Task: estimate the rev-vdW-DF2 result for MnP-type NiSi (space group Pnma).
Answer: shortest Ni-Ni distance 2.667 Å, shortest Ni-Si distance 2.278 Å and shortest Si-Si distance 2.681 Å

Task: estimate the DFT-r2SCAN result for the Σ21 (4-21)[11-2] symmetric tilt grain boundary in fluorite NiSi2.
Answer: shortest Ni-Ni distance 2.41 Å, shortest Ni-Si distance 2.21 Å and shortest Si-Si distance 2.44 Å